{"compound": "gas-phase dissociative electron attachment e⁻ + CNMe → CH2NC + H⁻", "system": "parent molecule: methyl isocyanide", "method": "ωB97M-V//ωB97X-D3(BJ)", "remark": "not checked against measurements", "thermochemical onset at 0 K [eV]": 3.27}
{"compound": "polar orthorhombic (Pca21) Hf0.5Zr0.5O2 with La on 6.25% of the cation sites, Ti on 3.12% of the cation sites and compensating vacancies on 1.56% of the O sites", "system": "stress-free, one quasi-random Zr15Hf14La2TiO63 cell, uniform polarization reversal with oxygen crossing the cation planes, through Pbcm", "method": "DFT-r2SCAN", "remark": "not checked against measurements", "ferroelectric switching energy barrier [meV per formula unit]": 142.3, "reaction energy of polarization switching, E_final − E_initial, without dopant rearrangement [meV per formula unit]": 7.2, "½ΔP on switching, c-axis component [μC/cm2]": 68.1}
{"compound": "low-density amorphous InGaZnO4 (4.75 g/cm³)", "system": "O atom (bonded to 1 In and 2 Ga; 2.80 Å from the defect) at an O vacancy holding one H (charge +1; as H on metal; the missing O was bonded to 2 In and 1 Ga; nearest metals Ga at 1.8 Å, In at 2.3 Å, In at 2.7 Å, Zn at 3.2 Å and In at 3.5 Å)", "method": "DFT-r2SCAN", "remark": "such values missed their lab check; a learned potential made the glass", "¹⁷O NMR quadrupolar coupling parameter C_Q [MHz]": 5.52, "quadrupole asymmetry parameter η": 0.52}
{"compound": "reactant complex of the gas-phase protolysis WH2Cp2 + CH3OH → WH2(CH3O)Cp + CpH", "system": "calculated as a singlet", "method": "PW6B95-D3(BJ)//ωB97X-D3(BJ)", "remark": "not checked against measurements", "H − H(separated reactants) at 298 K [kJ mol⁻¹]": -27.6}
{"compound": "β-Si3N4", "space_group": "P63/m", "system": "C on Si's site next to Mg on Si's site, charge -2, C1 symmetry, local vibrational mode: the highest of 3 found about its light atoms, mainly a stretch of N-C", "method": "PBEsol at r2SCAN's lattice", "remark": "further local modes may be missing", "harmonic vibrational frequency [cm-1]": 1424}
{"compound": "[Zn(H2NSO3)(H2O)5]⁺ in aqueous solution", "system": "octahedral, singlet, ligand bound by 1 amide N; ligand, in any protonation state: sulfamate", "method": "B3LYP-D4/C-PCM with 12 explicit outer waters", "remark": "a structure keeps a stray imaginary mode", "mean bond length from Zn to the ligand's amide N [Å]": 2.226, "average zinc–water bond length [Å]": 2.146, "number of H-bonds donated to outer-shell waters": 10, "number of hydrogen bonds accepted from outer-sphere water molecules": 4}
{"compound": "amorphous oxide of In and Ga in the atomic ratio 2:1", "system": "In atom (bonded to 5 O; 2.77 Å from the defect) at an O vacancy holding two H (charge 0; as two H on metals; the missing O was bonded to 4 In; nearest metals In at 2.1 Å, In at 2.2 Å, In at 2.6 Å, In at 2.6 Å and In at 3.5 Å)", "method": "LAK on r2SCAN geometries", "remark": "such values missed their lab check, which had only other elements; a learned potential made the glass", "¹¹⁵In C_Q [MHz]": 197}
{"compound": "C54 TiSi2", "space_group": "Fddd", "system": "Ge migration by the vacancy mechanism, path: the lowest for long-range travel along one line, on Ti's site, paired with a vacancy of Ti", "method": "DFT-r2SCAN", "remark": "not checked against measurements", "E_m [eV]": 3.22}
{"compound": "gaseous SiCpH", "system": "name: (cyclopentadienyl)hydridosilicon", "method": "binary-encounter-Bethe (BEB) theory on Hartree-Fock orbitals with an ωB97M-V threshold", "remark": "not checked against measurements", "maximum total ionisation cross section by electron impact [Å²]": 15.0, "E(σ_max) for electron-impact ionization [eV]": 66}
{"compound": "acetic acid adsorbed on amorphous Al2O3 with 7.2 OH per nm²", "system": "molecularly adsorbed at 0.90 per nm²", "method": "r2SCAN+rVV10", "remark": "one small patch, and a learned potential made the glass; the surface is metastable, as it has a lower form", "total Bader charge summed over the adsorbate atoms, net of nuclear charge [e]": -0.07, "VL shift upon adsorption [eV]": -0.56}
{"compound": "Ta(NH2)Br(a) + H(a) → Ta(NH2)(a) + HBr(a) on an ε-TaN(10-11) slab terminated by N atoms", "method": "harmonic transition-state theory on rev-vdW-DF2", "remark": "this method missed its lab check on barriers; probably too high; no saddle, and the path may rise further", "log10 of the site-normalized forward rate constant in s⁻¹ at unit coverages, 200 °C": -20.9, "log10 of the site-normalized forward rate constant in s⁻¹ at unit coverages, 300 °C": -14.6, "log10 of the site-normalized forward rate constant in s⁻¹ at unit coverages, 400 °C": -10.2, "log10 of the site-normalized backward rate constant in s⁻¹ at unit coverages, 300 °C": 9.8}
{"compound": "[WO2(HPO4)(OH)2(H2O)]²⁻ in aqueous solution", "system": "octahedral, singlet, ligand bound by 1 phosphoryl O, protonated at phosphoryl O; ligand, in any protonation state: phosphate", "method": "B3LYP-D4/C-PCM with 12 explicit outer waters", "d_av(W–O_phosphoryl) [Å]": 2.120, "mean W=O distance [Å]": 1.757, "mean tungsten–oxygen distance for coordinated OH⁻ [Å]": 1.959, "average tungsten–water bond length [Å]": 2.356, "number of H-bonds donated to outer-shell waters": 3, "number of hydrogen bonds accepted from outer-sphere water molecules": 10}